First-principles data

formula & space group & method & remark & result \\
\hline
DyCrWO6 & Pna21 & r2SCAN+U & 4f moments left out & net moment 0.00 μB per atom \\
B2Fe4V9 & Cmmm, orthorhombic & DFT (r2SCAN) & - & energy of formation -0.28 eV per atom \\
O6SnTi2 & C2/c, monoclinic & r2SCAN+rVV10 & - & density 5.19 g/cm³; energy above competing phases 18 meV/atom; cohesive energy 6.26 eV/atom \\
Mn2Sc2Se5 & C2/m, monoclinic & r2SCAN+rVV10 & - & computed least direct gap 0.83 eV \\
CuMoO4 & I4_1md, tetragonal & r2SCAN+U & - & density 5.69 g/cm³ \\
CuO2Pd & P4_2/mmc, tetragonal & r2SCAN+U+rVV10 & - & bulk modulus 178 GPa \\
K2NaCr3H12 & C2/c & r2SCANh & - & energy of formation -0.19 eV per atom \\
Ge2O6Tc(10-12) surface & P-31m, trigonal & DFT (r2SCAN) & may be polar & surface energy 1.58 J/m² \\
CaFeMnN4Nb & P-42_1m, tetragonal & DFT (r2SCAN) & - & energy of formation -0.85 eV per atom \\
GeV4O8 & F-43m & DFT (r2SCAN) & - & bulk modulus 132 GPa \\
GeIn2S5 & Pmmn, orthorhombic & r2SCAN+rVV10 & - & net moment 0.00 μB per atom \\
Co7Cr3Ga6 & P-4m2, tetragonal & DFT (r2SCAN) & - & gain of a spin spiral over the lowest collinear order 0.0 meV per magnetic atom; twist of the spin spiral 0 ° per nm; angle from collinear of the spiral's nearest spins that turn 0.00 ° \\